DFT results

| formula | space group | case | theory | result | measured |
|---|---|---|---|---|---|
| HfTe<sub>2</sub> (hafnium telluride) | P-3m1, no. 164 | uniaxial [0001] strain of +1.2% | PBE+D3(BJ) | lattice parameter along the a axis 3.876 Å; cell parameter along the c axis 6.638 Å; ρ<sub>calc</sub> 8.337 g/cm3; nearest-neighbor distance averaged over all atoms 2.872 Å; d<sub>min</sub>(Hf–first shell) 2.872 Å; maximum first-shell Hf–neighbour separation r<sub>max</sub> 2.872 Å | unstrained HfTe2 (CdI2 type, P-3m1): a = 3.951, c = 6.659 Å |
| HfMoS2Te2 | P3m1 | -1.6% biaxial strain in the (0001) plane | rev-vdW-DF2 | lattice parameter along the a axis 3.436 Å; cell parameter along the c axis 13.38 Å; ρ<sub>calc</sub> 7.204 g/cm3; nearest-neighbor distance averaged over all atoms 2.588 Å; d<sub>min</sub>(Hf–first shell) 2.485 Å; maximum first-shell Hf–neighbour separation r<sub>max</sub> 2.485 Å | - |
| Sn2Si3Ge5 | I-4m2 | - | DFT (PBEsol) | lattice parameter along the a axis 4.070 Å; cell parameter along the c axis 28.85 Å; ρ<sub>calc</sub> 4.758 g/cm3; nearest-neighbor distance averaged over all atoms 2.462 Å; d<sub>min</sub>(Sn–first shell) 2.596 Å; maximum first-shell Sn–neighbour separation r<sub>max</sub> 2.596 Å | - |
| Sn2S3Se | - | sheet, +6% uniaxial strain along a shortest lattice vector | DFT (r2SCAN) | lattice parameter along the a axis 3.937 Å; unit cell dimension b 12.65 Å; nearest-neighbor distance averaged over all atoms 2.550 Å; height difference Δz between the highest and lowest atoms 3.196 Å; d<sub>min</sub>(Se–first shell) 2.663 Å; maximum first-shell Se–neighbour separation r<sub>max</sub> 2.743 Å | - |
| ordered RuGe<sub>0.25</sub>Si<sub>0.75</sub> | R3, no. 146 | - | DFT (PBEsol) | lattice parameter along the a axis 6.656 Å; cell parameter along the c axis 8.252 Å; ρ<sub>calc</sub> 8.829 g/cm3; nearest-neighbor distance averaged over all atoms 2.395 Å; d<sub>min</sub>(Si–first shell) 2.386 Å; maximum first-shell Si–neighbour separation r<sub>max</sub> 2.967 Å | - |
| GeSi5N8 | I-4 | +0.8% biaxial strain in the (001) plane | DFT (PBE) | lattice parameter along the a axis 6.588 Å; cell parameter along the c axis 6.529 Å; ρ<sub>calc</sub> 3.810 g/cm3; nearest-neighbor distance averaged over all atoms 1.763 Å; d<sub>min</sub>(N–first shell) 1.745 Å; maximum first-shell N–neighbour separation r<sub>max</sub> 1.851 Å | - |
| Lu<sub>2</sub>TaNbO<sub>8</sub> (lutetium tantalum niobium oxide) | P2, no. 3 | uniaxial [100] strain of -2.25% | DFT (PBE) | lattice parameter along the a axis 4.986 Å; unit cell dimension b 5.792 Å; cell parameter along the c axis 5.281 Å; ρ<sub>calc</sub> 8.201 g/cm3; nearest-neighbor distance averaged over all atoms 1.976 Å; d<sub>min</sub>(Lu–first shell) 2.190 Å | - |
| ordered Ga<sub>0.5</sub>Al<sub>1.5</sub>O<sub>3</sub> | Cm, no. 8 | uniaxial [001] strain of +0.8% | DFT (PBEsol) | lattice parameter along the a axis 11.90 Å; unit cell dimension b 2.961 Å; cell parameter along the c axis 5.727 Å; ρ<sub>calc</sub> 4.184 g/cm3; nearest-neighbor distance averaged over all atoms 1.804 Å; d<sub>min</sub>(Al–first shell) 1.767 Å | - |